Computed values

We ran DFT (PBEsol) on CoNi₄AlSi₄ (No. 65) (remark: doubtful: the cell and its end members may not have kept one structure) and found that its CoNi₄Al₅–CoNi₄Si₅ mixing energy (Cmmm endmembers as reference) is -19.37 meV/atom. We ran SCAN on CoNi₄Al₂Si₃ (No. 38) (remark: doubtful: it includes the strain energy of another functional's geometry) and found that its CoNi₄Al₅–CoNi₄Si₅ mixing energy (Cmmm endmembers as reference) is -41.13 meV/atom.